Simulation summary

At the r²SCAN+rVV10 level, TiCl4 adsorbed on bare amorphous InGaZnO4 (coverage 0.86 per nm², intact) (remark: one small patch, and a learned potential made the glass) shows a shortest bond from adsorbate Cl to surface In of 2.54 Å, a shortest bond from adsorbate Cl to surface Ga of 2.54 Å, a shortest bond from adsorbate Cl to surface Zn of 2.27 Å, a shortest bond from adsorbate Ti to surface O of 1.86 Å and a largest change in Ti-Cl bond length on adsorption of 0.370 Å.